Simulation summary

We ran r²SCAN on 1T-zirconium(IV) sulfide [P-3m1, trigonal] and found that its ρ is 3.58 g/cm^3. Measurements on ZrS2 (P-3m1) find a density of 3.82 g/cm³ (hexagonal, 298 K).
When Br6 Ca2 Hg1 [C2/m, monoclinic] is calculated with rev-vdW-DF2, the ρ is 4.47 g/cm^3.
When GaAs:Mg ([Mg] = 10^16.7 cm⁻³, growth temperature 520 °C, anion share 0.6) is calculated with r2SCAN, the log10 of the free hole concentration p in cm⁻³ is 16.69, the acceptor level E_A is 0.0208 eV and the solute supersaturation Δμ is -0.547 eV.
We ran HSE (33% exact exchange) defect energies in mass-action equations on ZnO:Li ([Li] = 10^18.3 cm⁻³, growth temperature 1300 °C, anion share 1) and found that its E_F at 300 K is 0.518 eV, its log₁₀ of the charge carried by compensating defects in e per cm³ is 17.86, its log10 of the solubility limit in cm⁻³ is 20.74 and its solute supersaturation Δμ is -0.576 eV.
When GaN: GaN with 1 Al and 2 H added, and 1 Ga removed, in charge state +2, structure 63a261 is calculated with PBEsol, the E − E_initial is -0.16 eV.
When Hf1 O8 Po1 Si2 [I-4m2, tetragonal] (gap: HSE06, wavelength: 589, thickness: 500) is calculated with r²SCAN, the computed Kane energy E_P of the lowest direct interband transition is 2.14 eV.
When KAl3Ti2O9 [P-3] is calculated with HSE, the computed E_g is 5.1 eV.
We ran r2SCAN+rVV10 on Hf1 Hg1 [P4/mmm, tetragonal] and found that its ρ is 15.45 g/cm^3, its energy relative to competing phases is 17 meV per atom, its crystal binding energy relative to isolated atoms is 3.84 eV/atom and its density of states at the Fermi energy is 0.72 per eV per atom.
We ran r²SCAN on Ag2 Cu1 In3 Y3 [P-62m, hexagonal] and found that its E_f is -0.5 eV/atom.
When Pt1 Sr2 [Pnma, orthorhombic] is calculated with r²SCAN, the total magnetic moment per atom is 0.0 μ_B/atom.
We ran band alignment in G0W0 (on r2SCAN's bands) on a (001)-oriented surface of tetragonal bismuthyl bromide and found that its quasiparticle ionisation energy (IE) from G_0W_0 is 8.34 eV and its one-shot GW electron affinity at the most stable facet is 4.83 eV. In the lab, BiOBr (P4/nmm) shows an ionisation energy of 5.94 eV (as-prepared powder, UPS).
When phosphorus oxynitride [P-4, tetragonal] is calculated with r²SCAN, the computed E_g is 5.0 eV.
When Ca1 Sc2 Si2 Th1 [P4/nmm, tetragonal] is calculated with r²SCAN, the average volume per atom is 24 Å³ per atom.
We ran r²SCAN on Ag1 F4 Ni1 [Cmmm, orthorhombic] and found that its average volume per atom is 13 Å³ per atom.
We ran r2SCAN+rVV10 on the (010) surface of MgHF [Pmn21] and found that its E_vac − E_VBM is 6.8 eV.
When As1 Np1 Se1 [P21/m, monoclinic] is calculated with r²SCAN, the average volume per atom is 24 Å³ per atom.